First-principles data

According to PET-OMAD-S (machine-learned potential), Sc6CN2 (C2/m) has a lowest optical phonon frequency at Γ (imaginary shown as negative) of 162.8 1/cm.